First-principles data

According to r2SCAN+rVV10, a surface Mo atom (bonded to H and 10 Mo; level with the adsorbate-free surface's top heavy atom; one of 2 alike) beside reacted AlH3(NMe3) (split into C3H11AlN (on Mo) and H (on Mo)) on pristine Mo(110) (surface coverage 0.89 nm⁻²) (remark: other products may be lower) has a bond length Mo-H of 2.04 Å, a shortest bond length Mo-Mo of 2.68 Å and a longest bond length Mo-Mo of 3.15 Å.